Within r2SCAN, trigonal HfNb2CN2 in P3m1, #156 is found to have a cell volume per atom of 11.2 A^3/atom.

Within PET-MAD-S 1.6 (machine-learned potential), trigonal ordered Ga0.375Al0.625As in P3m1, #156 is found to have a cell volume per atom of 22.9 A^3/atom.

Within MACE-MPA-0+D3(BJ) (machine-learned potential), monoclinic ordered Mg0.5Zn0.5H2O2 in P2/m, #10 (-2.4% biaxial strain in the (100) plane) is found to have a strain energy of 6.055 meV/atom and a mean biaxial stress (tension positive) of -5.237 GPa.

tetragonal ordered Sn0.5Ge0.25Si0.25 in P-4m2, #115 (-1% biaxial strain in the (001) plane) was studied in PBEsol, where its calculated E_g equals 0.00 eV.

Cu2NiAl in F-43m was studied in PET-OMat-S (machine-learned potential), where its compression modulus equals 150 GPa.

orthorhombic TaNbCN in Pmn21, #31 was studied in PBE, where its D(E) averaged from about 0.4 eV below to about 0.4 eV above E_F equals 0.507 states/eV per atom and its E − E(Imm2 ordering) equals 0.439 meV/atom.

Within PBE, trigonal Pb6O in P-31c, #163 (-2% biaxial strain in the (0001) plane) is found to have a calculated E_g of 0.00 eV.

Within PBEsol, orthorhombic lanthanum iron oxide in Imma, #74 (at 3 GPa) is found to have a net spin moment of 0.56 Bohr magnetons per atom. As measured, LaFeO3 (orthorhombic perovskite, Pnma) at ambient pressure has a saturation moment per atom of 0.0088 μB (single crystal, in a saturating field, weak ferromagnetic moment of canted antiferromagnet).

Within revPBE, Ga2BiBr in P-6m2 (remark: doubtful: it includes the strain energy of another functional's geometry) is found to have a formation energy of -0.14 eV atom⁻¹.

Within rev-vdW-DF2, trigonal Si4C3Ge in P3m1, #156 is found to have a length of lattice vector a of 3.044 angstrom, a unit-cell edge length c of 13.35 angstrom, a crystal density of 3.425 g/cm3 and an average nearest-neighbor distance ⟨d_NN⟩ of 1.956 angstrom.

Within PBE, rhombohedral ordered CdAl0.5In1.5O4 in R-3m, #166 (+1.2% biaxial strain in the (0001) plane) is found to have a length of lattice vector a of 6.584 angstrom, a unit-cell edge length c of 15.36 angstrom, a crystal density of 6.257 g/cm3, an average nearest-neighbor distance ⟨d_NN⟩ of 2.094 angstrom, a minimum first-shell distance around O of 2.006 angstrom and a maximum first-shell bond length around oxygen of 2.263 angstrom.

Within LDA, Ge2C3 in R3m (on the lattice of Si2C3) is found to have a D(E) averaged from about 0.2 eV below to about 0.2 eV above E_F of 0.160 states/eV per atom.